DFT results

Formula  Case  Functional  Remark  Defect charge transition energy (0/-2) above the valence band edge of orthorhombic HfO2 [eV]
an O vacancy near the interface of orthorhombic HfO2(100) on amorphous SiO2  3.0 Å into the orthorhombic HfO2 from interface 2, at a site bonded to 4 Hf  r2SCAN  one site in one model; the same calculation in HSE06 missed its lab check  4.39